Computed values

A copper interstitial in In18WN20 in Pmn21, #31 was studied in r2SCAN, where its relaxation volume Ω_rel of an interstitial copper atom equals -0.1 Å³ and its difference in total cell magnetic moment (with minus without one interstitial Cu atom) equals 0.00 μB.